DFT results

Compound  Space group  Method  Wavenumber of the highest-lying longitudinal polar phonon [cm-1]
potassium lutetium double tungstate (KLuW₂O₈)  C2/c  r2SCAN  944
Li₅TaO₅  C2/c  r2SCAN  845
Zn5Se4S  P3m1  r2SCAN  330
C₂H₁₀As₂N₂O₄  C2/c  r2SCAN and r2SCAN+rVV10  3127